Relaxed structures from a DFT study of these cases:
- the Mn-Ru pair (Mn on Cu's site and Ru on Cu's site) in Cu (Fm-3m); 108-site supercell
- Mn on Cu's site in Cu (Fm-3m); 108-site supercell
- Ru on Cu's site in Cu (Fm-3m); 108-site supercell

They can include metastable forms, forms that only their symmetry keeps from distorting, and reference structures, such as a clean host or a free molecule. Many lattices were held, and may come from another functional. Learned potentials proposed many of the starting structures, and made any amorphous part.

A supercell with Mn in place of Cu and Ru in place of Cu (106 Cu, 1 Mn and 1 Ru atoms, net moment 3.5 μB), relaxed in r2SCAN:
108
Lattice="0 0 10.7158 10.7158 0 0 0 10.7158 0" pbc="T T T"
Cu 0.022 0.024 0
Cu 3.576 0.001 0
Cu 1.795 1.794 0
Cu 5.337 1.807 0
Cu 8.955 1.811 0
Cu 0.014 3.581 0
Cu 3.565 3.579 0
Cu 7.143 3.568 0
Cu 5.35 5.349 0
Cu 1.793 5.351 0
Cu 8.93 5.353 0
Cu 0.027 7.117 0
Cu 3.563 7.13 0
Cu 7.12 7.122 0
Cu 1.791 8.93 0
Cu 5.333 8.904 0
Ru 8.924 8.936 0
Mn 7.152 10.707 0
Cu 1.794 0.006 1.792
Cu 5.334 0.003 1.808
Cu 8.956 0.03 1.839
Cu 0.016 1.801 1.798
Cu 3.569 1.793 1.791
Cu 7.141 1.81 1.808
Cu 1.792 3.576 1.792
Cu 5.351 3.575 1.791
Cu 8.934 3.578 1.792
Cu 7.138 5.35 1.792
Cu 0.007 5.353 1.792
Cu 3.568 5.352 1.792
Cu 1.791 7.137 1.792
Cu 5.343 7.128 1.798
Cu 8.931 7.121 1.808
Cu 0.023 8.929 1.808
Cu 3.566 8.925 1.792
Cu 7.114 8.904 1.839
Cu 0.017 0.007 3.591
Cu 3.563 0.004 3.583
Cu 7.136 0.007 3.578
Cu 1.792 1.793 3.578
Cu 5.351 1.792 3.578
Cu 8.935 1.801 3.588
Cu 0.007 3.578 3.578
Cu 3.57 3.573 3.576
Cu 7.139 3.58 3.583
Cu 1.788 5.355 3.576
Cu 5.351 5.352 3.578
Cu 8.932 5.351 3.58
Cu 0.007 7.137 3.577
Cu 3.566 7.136 3.578
Cu 7.137 7.127 3.591
Cu 1.793 8.928 3.58
Cu 5.343 8.925 3.588
Cu 8.934 8.925 3.582
Cu 1.792 0.005 5.358
Cu 5.351 0.005 5.358
Cu 8.93 0.004 5.358
Cu 0.009 1.797 5.358
Cu 3.571 1.792 5.358
Cu 7.139 1.792 5.358
Cu 1.79 3.576 5.358
Cu 5.352 3.573 5.358
Cu 8.933 3.577 5.358
Cu 0.006 5.357 5.358
Cu 3.568 5.354 5.358
Cu 7.139 5.352 5.358
Cu 1.787 7.138 5.358
Cu 5.347 7.135 5.358
Cu 8.933 7.138 5.358
Cu 0.006 8.927 5.358
Cu 3.567 8.926 5.358
Cu 7.14 8.93 5.358
Cu 0.017 0.007 7.125
Cu 3.563 0.004 7.132
Cu 7.136 0.007 7.137
Cu 1.792 1.793 7.138
Cu 5.351 1.792 7.138
Cu 8.935 1.801 7.128
Cu 0.007 3.578 7.138
Cu 3.57 3.573 7.14
Cu 7.139 3.58 7.132
Cu 1.788 5.355 7.14
Cu 5.351 5.352 7.138
Cu 8.932 5.351 7.136
Cu 0.007 7.137 7.139
Cu 3.566 7.136 7.138
Cu 7.137 7.127 7.125
Cu 1.793 8.928 7.136
Cu 5.343 8.925 7.128
Cu 8.934 8.925 7.134
Cu 1.794 0.006 8.924
Cu 5.334 0.003 8.908
Cu 8.956 0.03 8.876
Cu 0.016 1.801 8.918
Cu 3.569 1.793 8.924
Cu 7.141 1.81 8.908
Cu 1.792 3.576 8.924
Cu 5.351 3.575 8.924
Cu 8.934 3.578 8.923
Cu 7.138 5.35 8.924
Cu 0.007 5.353 8.924
Cu 3.568 5.352 8.924
Cu 1.791 7.137 8.924
Cu 5.343 7.128 8.918
Cu 8.931 7.121 8.908
Cu 0.023 8.929 8.908
Cu 3.566 8.925 8.923
Cu 7.114 8.904 8.876

A supercell with Mn in place of Cu and Ru in place of Cu (106 Cu, 1 Mn and 1 Ru atoms, net moment 3.7 μB), relaxed in r2SCAN:
108
Lattice="0 0 10.7158 10.7158 0 0 0 10.7158 0" pbc="T T T"
Ru 3.571 0 0
Mn 7.145 0 0
Cu 10.706 0 0
Cu 1.761 1.808 0
Cu 5.358 1.831 0
Cu 8.952 1.812 0
Cu 0.002 3.59 0
Cu 3.563 3.584 0
Cu 7.151 3.577 0
Cu 1.783 5.358 0
Cu 5.361 5.358 0
Cu 8.93 5.358 0
Cu 0.002 7.126 0
Cu 3.563 7.131 0
Cu 7.151 7.139 0
Cu 1.761 8.908 0
Cu 5.358 8.884 0
Cu 8.952 8.904 0
Cu 1.761 0 1.808
Cu 5.358 0 1.831
Cu 8.952 0 1.812
Cu 3.565 1.811 1.811
Cu 7.153 1.814 1.814
Cu 10.714 1.796 1.796
Cu 1.779 3.582 1.794
Cu 5.36 3.586 1.796
Cu 8.935 3.583 1.794
Cu -0.001 5.358 1.794
Cu 3.569 5.358 1.791
Cu 7.149 5.358 1.791
Cu 1.779 7.134 1.794
Cu 5.36 7.13 1.796
Cu 8.935 7.133 1.794
Cu 3.565 8.904 1.811
Cu 7.153 8.902 1.814
Cu 10.714 8.919 1.796
Cu 0.002 0 3.59
Cu 3.563 0 3.584
Cu 7.151 0 3.577
Cu 1.779 1.794 3.582
Cu 5.36 1.796 3.586
Cu 8.935 1.794 3.583
Cu -0.001 3.578 3.578
Cu 3.57 3.581 3.581
Cu 7.147 3.585 3.585
Cu 1.783 5.358 3.578
Cu 5.359 5.358 3.579
Cu 8.933 5.358 3.578
Cu -0.001 7.138 3.578
Cu 3.57 7.135 3.581
Cu 7.147 7.131 3.585
Cu 1.779 8.922 3.582
Cu 5.36 8.919 3.586
Cu 8.935 8.921 3.583
Cu 1.783 0 5.358
Cu 5.361 0 5.358
Cu 8.93 0 5.358
Cu -0.001 1.794 5.358
Cu 3.569 1.791 5.358
Cu 7.149 1.791 5.358
Cu 1.783 3.578 5.358
Cu 5.359 3.579 5.358
Cu 8.933 3.578 5.358
Cu 0 5.358 5.358
Cu 3.57 5.358 5.358
Cu 7.146 5.358 5.358
Cu 1.783 7.138 5.358
Cu 5.359 7.137 5.358
Cu 8.933 7.138 5.358
Cu -0.001 8.922 5.358
Cu 3.569 8.925 5.358
Cu 7.149 8.925 5.358
Cu 0.002 0 7.126
Cu 3.563 0 7.131
Cu 7.151 0 7.139
Cu 1.779 1.794 7.134
Cu 5.36 1.796 7.13
Cu 8.935 1.794 7.133
Cu -0.001 3.578 7.138
Cu 3.57 3.581 7.135
Cu 7.147 3.585 7.131
Cu 1.783 5.358 7.138
Cu 5.359 5.358 7.137
Cu 8.933 5.358 7.138
Cu -0.001 7.138 7.138
Cu 3.57 7.135 7.135
Cu 7.147 7.131 7.131
Cu 1.779 8.922 7.134
Cu 5.36 8.919 7.13
Cu 8.935 8.921 7.133
Cu 1.761 0 8.908
Cu 5.358 0 8.884
Cu 8.952 0 8.904
Cu 3.565 1.811 8.904
Cu 7.153 1.814 8.902
Cu 10.714 1.796 8.919
Cu 1.779 3.582 8.922
Cu 5.36 3.586 8.919
Cu 8.935 3.583 8.921
Cu -0.001 5.358 8.922
Cu 3.569 5.358 8.925
Cu 7.149 5.358 8.925
Cu 1.779 7.134 8.922
Cu 5.36 7.13 8.919
Cu 8.935 7.133 8.921
Cu 3.565 8.904 8.904
Cu 7.153 8.902 8.902
Cu 10.714 8.919 8.919

A supercell with Mn in place of Cu and Ru in place of Cu (106 Cu, 1 Mn and 1 Ru atoms, net moment 4.6 μB), relaxed in r2SCAN:
108
Lattice="0 0 10.7158 10.7158 0 0 0 10.7158 0" pbc="T T T"
Cu 1.795 1.785 0.008
Cu 5.33 1.807 0.004
Cu 8.953 1.809 0.003
Cu 0.015 3.587 0.009
Cu 3.562 3.585 0.006
Cu 7.137 3.577 0.007
Cu 1.789 5.361 0.006
Cu 5.352 5.361 0.004
Cu 8.929 5.367 0.008
Cu 0.013 7.134 0.006
Cu 3.561 7.132 0.004
Cu 7.137 7.146 0.004
Cu 1.789 8.924 0.004
Cu 5.33 8.902 0.001
Cu 8.951 8.902 0.004
Cu 0.005 10.708 0.007
Cu 3.574 10.709 0.004
Mn 7.138 10.71 0.004
Cu 0.01 1.789 1.789
Cu 3.568 1.788 1.79
Cu 7.139 1.807 1.805
Cu 1.791 3.578 1.79
Cu 5.348 3.582 1.791
Cu 8.932 3.582 1.789
Cu 0.006 5.363 1.79
Cu 3.568 5.36 1.792
Cu 7.137 5.363 1.786
Cu 1.788 7.14 1.792
Cu 5.348 7.137 1.792
Cu 8.932 7.14 1.79
Cu 0.01 8.92 1.791
Cu 3.565 8.92 1.792
Cu 7.137 8.902 1.807
Cu 1.791 10.709 1.786
Cu 5.33 10.708 1.807
Cu 8.951 10.711 1.805
Cu 1.795 1.787 3.565
Cu 5.347 1.789 3.57
Cu 8.935 1.791 3.571
Cu 0.009 3.581 3.564
Cu 3.57 3.578 3.571
Cu 7.137 3.587 3.572
Cu 1.79 5.362 3.572
Cu 5.351 5.361 3.573
Cu 8.931 5.367 3.565
Cu 0.006 7.142 3.571
Cu 3.569 7.141 3.576
Cu 7.138 7.134 3.579
Cu 1.789 8.923 3.573
Cu 5.35 8.921 3.577
Cu 8.933 8.919 3.57
Cu 0.015 10.709 3.572
Cu 3.562 10.71 3.579
Cu 7.138 10.709 3.56
Cu 0.026 1.791 5.332
Cu 7.125 1.787 5.334
Cu 8.935 3.598 5.332
Cu 8.931 10.697 5.334
Cu 3.569 1.789 5.354
Cu 1.794 3.581 5.35
Cu 5.349 3.58 5.352
Cu 0.009 5.365 5.35
Cu 3.57 5.362 5.355
Cu 7.139 5.363 5.353
Cu 1.79 7.142 5.355
Cu 5.352 7.141 5.357
Cu 8.933 7.141 5.354
Cu 0.008 8.921 5.352
Cu 3.569 8.924 5.357
Cu 7.139 8.924 5.353
Cu 1.791 10.711 5.353
Cu 5.352 10.711 5.353
Cu 1.79 1.791 7.14
Cu 5.351 1.791 7.137
Ru 8.937 1.793 7.138
Cu 0.026 3.598 7.141
Cu 3.57 3.578 7.141
Cu 7.125 3.601 7.136
Cu 1.794 5.366 7.142
Cu 5.349 5.364 7.141
Cu 8.935 5.362 7.14
Cu 0.007 7.141 7.141
Cu 3.57 7.142 7.142
Cu 7.142 7.133 7.134
Cu 1.792 8.921 7.141
Cu 5.348 8.92 7.139
Cu 8.935 8.923 7.137
Cu 0.029 10.697 7.136
Cu 3.562 10.714 7.134
Cu 7.124 10.696 7.146
Cu 0.03 1.792 8.948
Cu 3.565 1.792 8.928
Cu 7.123 1.81 8.93
Cu 1.794 3.582 8.935
Cu 5.344 3.586 8.932
Cu 8.936 3.602 8.948
Cu 0.01 5.366 8.935
Cu 3.568 5.362 8.932
Cu 7.137 5.366 8.936
Cu 1.79 7.14 8.932
Cu 5.348 7.136 8.929
Cu 8.936 7.137 8.928
Cu 0.014 8.916 8.932
Cu 3.564 8.92 8.929
Cu 7.138 8.898 8.912
Cu 1.794 10.709 8.936
Cu 5.326 10.71 8.912
Cu 8.954 10.695 8.93
